Calculated properties

compound	symmetry	system	functional	remark	result
monoclinic Ba₃Cd₂Sb₄	C2/m, #12	-	DFT-PBE	-	shortest distance from Ba to its first shell of neighbours 3.484 Å; longest distance from Ba to its first shell of neighbours 3.834 Å
tetragonal Ba₂HfO₄	I4/mmm, #139	at 4 GPa	DFT-PBE	doubtful	shortest distance from Ba to its first shell of neighbours 2.634 Å
rhombohedral Ba₂BiTaO₆	-	+2% biaxial strain in the (0001) plane	DFT-PBEsol	doubtful	shortest distance from Ba to its first shell of neighbours 2.763 Å
monoclinic BaSb₂	P2₁/m, #11	-	DFT-PBE	-	shortest distance from Ba to its first shell of neighbours 3.562 Å; longest distance from Ba to its first shell of neighbours 4.559 Å
monoclinic ordered Ba₀.₅Sr₀.₅Hf₀.₅Ti₀.₅O₃	Cm, #8	-	DFT-r2SCAN	-	shortest distance from Ba to its first shell of neighbours 2.835 Å; longest distance from Ba to its first shell of neighbours 2.885 Å
BaPO3	P21/c	-	DFT-PBEsol	-	shortest distance from Ba to its first shell of neighbours 2.699 Å; longest distance from Ba to its first shell of neighbours 2.989 Å